First-principles data

A H(i) center in rutile TiO2 (charge 0, spin 1/2, about C1 symmetry, nucleus: Ti with 6 O at 1.88 to 2.02 Å, 2.83 Å from the atom with the most spin) was studied in HSE06 (remark: not checked against measurements), where its ⁴⁷Ti quadrupolar coupling constant equals 21.4 MHz and its EFG asymmetry parameter η equals 0.06.
Within PBEsol on HSE06 geometries, interstitial Ti in beta-Si3N4 (P63/m) (charge +2, spin 1, about S6 symmetry, nucleus: Ti with 6 N at 2.39 Å, part of the defect and with the most spin) (remark: not checked against measurements) is found to have a ⁴⁷Ti quadrupolar coupling constant of 49.9 MHz.
Interstitial Ti in 4H-SiC (P63mc) (4H polytype, charge 0, spin 1, about Cs symmetry, nucleus: Ti with 6 C at 2.13 to 2.36 Å and 6 Si at 2.20 to 2.46 Å, part of the defect and with the most spin) was studied in HSE06 (remark: not checked against measurements; the ground state is unsure), where its ⁴⁷Ti quadrupolar coupling constant equals 16.5 MHz and its EFG asymmetry parameter η equals 0.21.
Within HSE06, a Ti(Hf)-H(i) pair in monoclinic HfO2 (charge 0, spin 1/2, about C1 symmetry, nucleus: Ti with 7 O at 2.08 to 2.20 Å and 1 H at 2.20 Å, part of the defect and with the most spin) (remark: not checked against measurements) is found to have a ⁴⁷Ti quadrupolar coupling constant of 52.2 MHz and an EFG asymmetry parameter η of 0.23.